1. tetragonal perovskite strontium tin oxide, at 6 gigapascals: DFT-r2SCAN photon energy at which the absorption coefficient reaches 10 μm⁻¹ 4.492 eV, power reflection coefficient at 589 nm 10.89 %, 589 nm refractive index 1.985, optical constant k at λ = 589 nm 0.000, 193 nm refractive index 2.274, optical constant k at λ = 193 nm 0.271
2. Ag2HgSiS4 in Pmn2_1, no. 31, biaxial ε∥ = -1.5%, (001) plane: GW (G0W0 from PBEsol) photon energy at which the absorption coefficient reaches 10 μm⁻¹ 2.800 eV, power reflection coefficient at 589 nm 22.95 %, 589 nm refractive index 2.832, optical constant k at λ = 589 nm 0.135, 193 nm refractive index 2.349, optical constant k at λ = 193 nm 1.494